DFT results

* thiospinel CuIr2S4 (space group Fd-3m): r²SCAN formation energy -0.5 eV per atom
* Hf36RhSn18P17 (space group P-3m1): r²SCAN formation energy -0.9 eV per atom
* CsZnTl4 (space group Immm): r²SCAN formation energy -0.1 eV per atom
* Hg3GeO2F6 (space group P-3m1): HSE06+D3 formation energy -1.6 eV per atom